{"compound": "B3Sb2P", "space_group": "Cmc21, #36", "method": "r²SCAN+D3(BJ)", "remark": "doubtful", "average high-frequency dielectric constant": 10.45, "isotropically averaged refractive index n(λ → ∞)": 3.233}
{"compound": "chalcopyrite AgAlTe2", "system": "ε_[110] = +1.6%, uniaxial", "method": "PBEsol", "remark": "doubtful", "average high-frequency dielectric constant": 9.116, "isotropically averaged refractive index n(λ → ∞)": 3.019}
{"compound": "Na2PbSe2O8", "space_group": "R-3m", "method": "EV93", "average high-frequency dielectric constant": 3.115, "isotropically averaged refractive index n(λ → ∞)": 1.765, "double refraction (ne − no)": -0.113}
{"compound": "RbGaBr2Cl", "space_group": "P-1, #2", "method": "r²SCAN+D3(BJ)-ATM", "average high-frequency dielectric constant": 2.761, "isotropically averaged refractive index n(λ → ∞)": 1.661}